Simulation summary

Q: What does rev-vdW-DF2//r²SCAN+rVV10 give for the reaction SiH3* → SiH* + H2(g) (elimination from an adsorbed fragment; the group's H leaves with one of its own H atoms) at two bonded surface atoms (Ge-SiH3 and Ge-H) on Ge(110) surface with its remaining dangling bonds terminated by H (1.36 nm² cell) (remark: not checked against measurements; the saddle covers only part of the step)?
A: The ΔE‡ is 2.03 eV and the ΔE‡_rev (adsorbed products) is 0.48 eV.

Task: estimate the r²SCAN+rVV10 result for F2 on the hydroxylated (-111) facet of monoclinic-phase ZrO2 bearing 4.5 bridging OH nm⁻² (coverage 0.75 per nm², reacted: split into 2 × F (on Zr), 1 F-F bond opened) (remark: not checked against measurements).
Answer: adsorption energy with surface reaction, referenced to the gas-phase molecule (exothermic negative) -4.43 eV

Q: What does r2SCAN meta-GGA give for a Zn atom (with a share of the trapped electrons; neighbours O at 2.03, 2.10 and 2.18 Å; nearest metal Ga at 2.50 Å; 4.5 Å from the defect) at interstitial H (charge -1; as a hydroxyl; nearest metals Zn at 2.5 Å, In at 2.7 Å, In at 2.8 Å, Ga at 2.9 Å and Zn at 2.9 Å) in amorphous oxide with a metal composition of In:Ga:Zn = 2:2:1 (remark: not checked against measurements; a learned potential made the glass; it may ionize in a larger cell; metals trap two of the electrons, and in HSE06 such forms are almost never as stable as charge +1; includes a lasting rearrangement of the glass; without the cell's charged background, about 0.2 eV higher per unit of positive charge; with the core hole its sign may differ)?
A: The initial-state zinc 1s core-electron binding energy minus its mean value in the film without defects is 0.43 eV and the initial-state ΔBE(Zn 1s) vs. the same atom without the defect is 0.57 eV.

Q: What does r²SCAN on HSE06 geometries give for the (N_O–Ge_Si) defect complex in alpha-quartz O2Si (charge 0, spin 1/2, about C1 symmetry, nucleus: O with 1 Si at 1.61 Å and 1 Ge at 1.73 Å, 2.84 Å from the atom with the most spin) (remark: in a test radical the isotropic part was over 25% off the all-electron value)?
A: The ¹⁷O isotropic hyperfine coupling constant is -9.54 MHz and the anisotropic part b of the ¹⁷O hyperfine interaction (A∥ = a_iso + 2b) is -4.09 MHz.

Task: estimate the a collision-limit estimate on ωB97M(2)//PBE0-D3(BJ) result for the gas-phase reaction SiMe2 → SiMe + Me (remark: not checked against measurements).
Answer: maximum possible log10 k∞ at 200 °C, k∞ in s⁻¹ -17.3, maximum possible log10 k∞ at 300 °C, k∞ in s⁻¹ -11.3 and maximum possible log10 k∞ at 400 °C, k∞ in s⁻¹ -7.0

Q: What does r2SCAN meta-GGA give for an In atom (neighbours O at 2.04, 2.11, 2.16 and 2.51 Å; nearest metal Zn at 3.05 Å; 1.94 Å from the defect) with the most spin in its sphere at an O vacancy holding one H (charge 0; as H on metal; the missing O was bonded to 2 In and 1 Zn; nearest metals In at 1.8 Å, In at 1.9 Å, Zn at 2.2 Å, Zn at 2.5 Å and In at 3.5 Å) in reduced-density amorphous InGaZnO4 (ρ = 5.24 g cm⁻³) (remark: a learned potential made the glass; this form is never the stable one in HSE06)?
A: The s-orbital spin population in the atom's PAW sphere is 0.086 electrons, the p-electron spin moment of the atom within its PAW sphere is 0.063 electrons and the d contribution to the atomic spin moment inside the PAW sphere is 0.010 electrons.

Q: What does ωB97X-D3(BJ) give for the reactant complex of the gas-phase abstraction Ru(PhEt)(chd) + H → Ru(cyclo[C(CH2CH2)CHCHCHCHCH])(chd) + H2 (doublet; PhEt: ethylbenzene, chd: 1,3-cyclohexadiene)?
A: The S_rel (298 K, 1 bar, separated reactants as zero) is -73.9 J/(mol K), the sum of Hirshfeld charges on the atoms of the first reactant is -0.03 e and the net spin population (α − β) on the first reactant moiety is 0.04.

Q: What does r²SCAN+rVV10 give for h-BN-like Al0.67Sc0.33N with 16.7% Ga substitution on the cation sublattice, layers constrained to be planar (clamped to the wurtzite phase's (0001) plane at -2% biaxial strain, one quasi-random Al24Sc16Ga8N48 cell)?
A: The Bader charge of Al (average) is 2.51 e, the Bader charge of Sc (average) is 1.85 e, the Bader charge of Ga (average) is 1.68 e and the Bader charge of N (average) is -2.15 e.

Task: estimate the ωB97M-V//PBE0-D3(BJ) result for the gas-phase reaction B(OiPr)3 + H2S → B(OiPr)2(SH) + iPrOH (remark: not checked against measurements; the barrier from the reactants' complex may be much higher).
Answer: enthalpy of activation at 298 K (one step, relative to separated reactants) 114.3 kJ mol⁻¹, single-step Gibbs energy of the transition state relative to separated reactants at 298 K and 1 bar 160 kJ mol⁻¹, single-step Gibbs energy of the transition state relative to separated reactants at 500 K and 1 bar 192 kJ mol⁻¹ and single-step Gibbs energy of the transition state relative to separated reactants at 700 K and 1 bar 223 kJ mol⁻¹

Q: What does r²SCAN+rVV10 give for a single Ti adatom on one layer of pseudomorphic Ti on Ta(110) (remark: not checked against measurements; functionals disagree on its spin; the added element's arrangement is assumed)?
A: The ΔE_hop, easy direction is 0.154 eV.

Q: What does r²SCAN+rVV10//rev-vdW-DF2 give for adsorbed cyclo[CH(Si)CHCHCHCH] on the Si-terminated tetragonal WSi2(112) surface (remark: the same calculation in rev-vdW-DF2 missed its lab check; some starts fell apart, so it may be short-lived)?
A: The formation energy referenced to gas-phase SiH4, CH4 and H2 is 5.55 eV.

Task: estimate the LAK on r²SCAN geometries result for an O atom (neighbours Zn at 1.97 Å (which has 4 O), Ga at 2.02 Å (5 O), In at 2.13 Å (5 O), In at 2.17 Å (4 O); 3.69 Å from the defect) at an O vacancy (charge +1; the missing O was bonded to 2 In and 2 Zn; nearest metals In at 2.3 Å, In at 2.3 Å, Zn at 2.7 Å, Zn at 3.1 Å and In at 3.7 Å) in amorphous oxide with a metal composition of In:Ga:Zn = 2:1:2 (remark: a learned potential made the glass; it may ionize in a larger cell; this form is never the stable one in HSE06).
Answer: s-orbital spin population in the atom's PAW sphere 0.005 electrons and p-electron spin moment of the atom within its PAW sphere 0.031 electrons

Q: What does DFT (PBEsol) give for randomly placed O atoms on C sites in TaC (Fm-3m) (12.0 per 100 lattice sites, or 24% of the C sites)?
A: The typical nearest-neighbour O–O separation is 2.85 Å, the typical dNN(O→C) is 3.02 Å, the typical dNN(O→Ta) is 2.18 Å, the typical nearest-neighbour C–C separation is 3.11 Å, the typical dNN(C→Ta) is 2.12 Å and the typical nearest-neighbour Ta–Ta separation is 2.97 Å.

Task: estimate the r²SCAN+rVV10 result for a single Co adatom on a 1-ML pseudomorphic Zn overlayer on Cu(111) (remark: the added element's arrangement is assumed).
Answer: shortest interatomic distance to Zn at the top of the lowest hopping barrier 2.35 Å, hTS of the easiest hop (zero at the clean surface's outermost atom) 1.71 Å, Bader partial charge at the lowest-barrier hop's transition state 0.13 e and absolute value of the Hirshfeld-projected spin moment on the adatom, easiest-hop TS 2.03 Bohr magnetons

Task: estimate the r²SCAN ΔSCF on r²SCAN+rVV10 geometries result for a Si atom (bonded to 3 H and N; one of 3 alike) of intact adsorbed trisilylamine on bare Si(100), with buckled dimers (p(2×2)) (coverage 0.85 per nm²) (remark: not checked against measurements; at best metastable, as a reacted form is lower).
Answer: Si 2p3/2 CLS (reference: Si bonded to 3 H and N in SiH3(NSi2H6) gas) -0.47 eV, initial-state part of the Si 2p3/2 shift (relative to Si bonded to 3 H and N in gaseous SiH3(NSi2H6)) 1.49 eV and final-state (screening) part of the Si 2p3/2 shift (relative to Si bonded to 3 H and N in gaseous SiH3(NSi2H6)) -1.96 eV

Q: What does r²SCAN + transition-state theory give for V_O in a-In-Ga-O (In:Ga = 1:1) (180-atom sample no. 3) (remark: a learned potential made the glass; not checked against measurements; corrected for the glass's own relaxation)?
A: The log10 of the defect diffusion coefficient in cm²/s at 100 °C, with the Fermi level at the CBM and trapping at charge 0 is -24.3, the log10 of the defect diffusion coefficient in cm²/s at 200 °C, with the Fermi level at the CBM and trapping at charge 0 is -19.3 and the log10 of the defect diffusion coefficient in cm²/s at 300 °C, with the Fermi level at the CBM and trapping at charge 0 is -16.1.